Computed values

r2SCAN+U predicts that FeTi2O5 (Cmcm) (temperature: 166) has a share of the heat-carrying phonons' scattering that is by four-phonon collisions at 166 K by the Boltzmann equation in r2SCAN+U of 4.5 % and a free path beyond which half of the heat is carried at 166 K by the Boltzmann equation in r2SCAN+U of 139.1 nm.